Computed values

*CH3CNHC → *CH3CNC + *H over Ru(10-15) by optB88-vdW//rev-vdW-DF2 (remark: not checked against measurements) => ΔE_rxn (species adsorbed separately) -0.05 eV
reaction Mo((CH3)3CN)2(C2H5)Cl* + H* → Mo((CH3)3CN)2Cl* + C2H6* on Mo(110) by rev-vdW-DF2 (remark: this method puts whole depositions too far uphill; a bond is so stretched that an adsorbate may be little more than its pieces) => ΔE_rxn (species adsorbed separately) 0.29 eV